Computed values

| formula | system | method | remark | result |
|---|---|---|---|---|
| indium phosphide | indium-site osmium, lowest-energy configuration for each charge state | DD-r²SCAN | - | Ω_rel for q = +1 with E_F at the valence-band maximum -14.7 Å³; Ω_rel for q = +1 with E_F at the conduction-band minimum -0.6 Å³; linear strain dependence of the formation energy under in-plane biaxial tension on (001), defect charge +1, Fermi level pinned at the valence band edge 59 meV/%; dE^f/dε under [110] uniaxial tension, charge state +1, E_F = E_V 29 meV/% |
| hexagonal boron nitride | magnesium–silicon defect pair (Mg(B)–Si(B)), at the measured lattice, charge +1, spin 1/2, about C1 symmetry, nucleus: N with 2 B at 1.43 to 1.44 Å and 1 Mg at 2.00 Å, with the most spin | hybrid DFT (HSE06) | - | ¹⁴N A-tensor eigenvalue of smallest magnitude 8.97 MHz; ¹⁴N A-tensor eigenvalue of intermediate magnitude 10.8 MHz; largest-magnitude principal value of the ¹⁴N hyperfine tensor 115 MHz; core contribution to A_iso(¹⁴N) -34.7 MHz |
| the reaction CH3CH2OH* → CH3CHOH* + H* on Rh(111) precovered with 1.3 hfac per nm² | 1.57 nm² cell, hfac: hexafluoroacetylacetonate | rev-vdW-DF2 | this method missed its lab check on clean surfaces' barriers | intrinsic activation energy of the surface step, from the adsorbed reactant 0.80 eV; reverse barrier height, E_b,rev, from products at infinite separation on the surface 0.75 eV |
| amorphous oxide with a metal composition of In:Ga:Zn = 1:1:4 | O atom (bonded to 4 Zn; 2.78 Å from the defect) at an O vacancy holding one H (charge -1; as H on metal; the missing O was bonded to 1 In, 1 Ga and 2 Zn; nearest metals Ga at 1.9 Å, Zn at 2.1 Å, In at 2.4 Å, Zn at 2.6 Å and In at 3.3 Å) | HSE06 on r²SCAN geometries | such values missed their lab check; a learned potential made the glass; it may ionize in a larger cell; metals trap two of the electrons, and in HSE06 such forms are almost never as stable as charge +1 | ¹⁷O quadrupolar coupling constant C_Q 2.97 MHz |